compound; system; method; remark; binding energy (positive if bound) relative to interstitial H 7.3 Å into the bixbyite In2O3 (Fermi level at the VBM of bixbyite In2O3) [eV]; binding energy (positive if bound) relative to interstitial H 7.3 Å into the bixbyite In2O3 (Fermi level at mid-gap of bixbyite In2O3) [eV]; binding energy (positive if bound) relative to interstitial H 7.3 Å into the bixbyite In2O3 (Fermi level at the CBM of bixbyite In2O3) [eV]
Sn-for-In substitution with H introduced near the bixbyite In2O3(001)/amorphous Al2O3 heterointerface; site in bixbyite In2O3, depth 3.7 Å, origin at interface 1; r²SCAN; "one site in one model; not checked against measurements"; -0.52; -0.52; -0.52